First-principles data

We ran PBEsol on r2SCAN geometries on substitutional Ag on the Mo site in amorphous Mo₂C (mean of the per-site values) (remark: not checked against measurements; a learned potential made the glass; only 2 sites gave a value; sites were chosen for an easy hop of the host's atom) and found that its Em (hop into adjacent Mo vacancy) is 0.15 eV and its activation energy offset from molybdenum self-diffusion by vacancy hopping (migration energy difference minus vacancy binding energy) is -0.94 eV.
We ran PBEsol on r2SCAN geometries on Mg on Mo's site in amorphous MoN (mean over sites) (remark: not checked against measurements; a learned potential made the glass; other atoms move most in some hops; sites were chosen for an easy hop of the host's atom) and found that its Em (hop into adjacent Mo vacancy) is 0.43 eV.